monoclinic Ti3B2 (#12)
functional: r2SCAN meta-GGA
formation energy per atom: -0.7 eV atom⁻¹

BaMgSe2 (Pnma)
functional: r²SCAN+rVV10
mass density: 4.73 g/cm^3
energy relative to competing phases: 24 meV per atom
E_coh per atom: 4.28 eV atom⁻¹

Nb4Ge3 (C2/c)
functional: r2SCAN meta-GGA
formation energy per atom: -0.5 eV atom⁻¹

monoclinic BaYAuSe3 (#11)
functional: r²SCAN+rVV10
mass density: 6.70 g/cm^3
energy relative to competing phases: 32 meV per atom
E_coh per atom: 4.82 eV atom⁻¹

hexagonal BeO (#194)
functional: r2SCAN meta-GGA
calculated direct gap Eg^dir: 7.21 eV
expt.: BeO (P63mc): band gap = 10.6 eV

tetragonal Be3Zr2O7 (#113)
functional: r2SCAN meta-GGA
shear modulus G: 115 GPa
Young's modulus: 289 GPa

monoclinic Li2CuO2 (#12)
functional: HSE06 hybrid DFT
calculated direct gap Eg^dir: 3.87 eV
mass density: 3.99 g/cm^3
energy relative to competing phases: 36 meV per atom
expt.: Li2CuO2 (Immm): density = 3.68 g/cm³ (single crystal, X-ray diffraction)

triclinic Fe9In3O16 (#1)
functional: r²SCAN+U
formation energy per atom: -1.7 eV atom⁻¹